Within rev-vdW-DF2, the elementary step CHCH2OH* + * → CCH2OH* + H* on Co(0001) (remark: this method missed its lab check) is found to have a transition-state energy relative to the adsorbed reactant of 0.24 eV.
*CHCCHCCH → *CHCCHCC + *H on the Al/Co-terminated CoAl(110) facet was studied in optB88-vdW//rev-vdW-DF2 (remark: the same calculation in rev-vdW-DF2 missed its lab check), where its transition-state energy relative to the adsorbed reactant equals 0.87 eV.
the elementary step MoOF4* + * → MoF4* + O* on Mo(111) was studied in rev-vdW-DF2 (remark: this method missed its lab check; it probably has a faster way to split; a reactant or product has no intact minimum; further bonds break past the saddle), where its transition-state energy relative to the adsorbed reactant equals 0.81 eV and its energy of the activated complex relative to the reactant in the gas phase equals -3.86 eV.
Within r2SCAN+rVV10//rev-vdW-DF2, the reaction SiI* → I* + Si* on Ni/Si-terminated NiSi(010) (axes b < a < c) (remark: the same calculation in rev-vdW-DF2 missed its lab check; the saddle is mainly another motion than the bond's breaking) is found to have a transition-state energy relative to the adsorbed reactant of 0.36 eV.
Within rev-vdW-DF2, the reaction Rh(CH2CHCH2)(CO)2* → Rh(CH2CHCH)(CO)2* + H* on Rh(111) (remark: this method missed its lab check) is found to have a transition-state energy relative to the adsorbed reactant of 0.69 eV and an energy of the activated complex relative to the reactant in the gas phase of -2.58 eV.
the reaction Ir(acac)* → Ir(CH3C(O)CHC(CH2)O)* + H* on Al/Ir-terminated IrAl(110) (acac: acetylacetonate) was studied in optB88-vdW//rev-vdW-DF2 (remark: the same calculation in rev-vdW-DF2 missed its lab check), where its transition-state energy relative to the adsorbed reactant equals 0.76 eV.
Within RPBE//rev-vdW-DF2, the reaction Si2* → 2 Si* on Ru(10-15) (remark: an adsorbate's atoms are at most weakly bonded to each other) is found to have a transition-state energy relative to the adsorbed reactant of 0.75 eV.
the dissociation of adsorbed Si2H6 into adsorbed SiH3SiH2 and H on the Si-terminated (111) surface of C54-phase TiSi2 with 8.8 preadsorbed Si atoms per nm² (supercell area of 1.36 nm²) was studied in rev-vdW-DF2 (remark: this method missed its lab check on clean surfaces' barriers), where its transition-state energy relative to the adsorbed reactant equals 0.82 eV, its transition-state energy relative to the separately adsorbed products equals 1.45 eV and its energy of the activated complex relative to the reactant in the gas phase equals 0.45 eV.
the reaction NbCp(CO)* → Nb(CO)* + (Cp)* on Si-terminated NbSi2(10-12) was studied in rev-vdW-DF2 (remark: this method missed its lab check; the surface itself rearranges; the barrier may be too low, as DFT didn't follow the whole path), where its transition-state energy relative to the adsorbed reactant equals 2.94 eV.
N atom transfer from adsorbed CHCHN to the Si-terminated NiSi2(111) surface, leaving C2H2* was studied in rev-vdW-DF2 (remark: this method missed its lab check; the surface itself rearranges), where its transition-state energy relative to the adsorbed reactant equals 1.94 eV.
Within RPBE//rev-vdW-DF2, the reaction SiHN(CH3)2* → N(CH3)2* + SiH* on Si-terminated IrSi(011) (axes b < a < c) is found to have a transition-state energy relative to the adsorbed reactant of 0.58 eV.
Cl atom transfer from adsorbed Al(CH3)2Cl2 to the Al-terminated Al3Ti(110) surface, leaving Al(CH3)2Cl* was studied in r2SCAN+rVV10//rev-vdW-DF2 (remark: the same calculation in rev-vdW-DF2 missed its lab check; the saddle is mainly another motion than the bond's breaking), where its transition-state energy relative to the adsorbed reactant equals 0.51 eV.
Within rev-vdW-DF2, CH3N(C)CH2CN(CH)CH3* → CH3N(C)CH2C* + CH3NCH* on Ni(111) (remark: this method missed its lab check) is found to have a transition-state energy relative to the adsorbed reactant of 0.53 eV.
Within rev-vdW-DF2, the dissociation of SiHCl* into SiH* and Cl* on Si-terminated hexagonal MoSi2(10-11) (remark: this method missed its lab check; the saddle has no imaginary mode on a rigid slab; the surface itself rearranges) is found to have a transition-state energy relative to the adsorbed reactant of 0.11 eV.
N–O bond scission in NO* to give N* and O* on CsCl-structured RuSi(110) with mixed Ru/Si termination was studied in optB88-vdW//rev-vdW-DF2 (remark: the same calculation in rev-vdW-DF2 missed its lab check), where its transition-state energy relative to the adsorbed reactant equals 0.57 eV.
Within optB88-vdW//rev-vdW-DF2, the transfer of one hydrogen atom from adsorbed Mo(OH) to the Mo/N-terminated β-Mo2N(001) surface to leave adsorbed MoO (remark: the same calculation in rev-vdW-DF2 missed its lab check) is found to have a transition-state energy relative to the adsorbed reactant of 1.13 eV.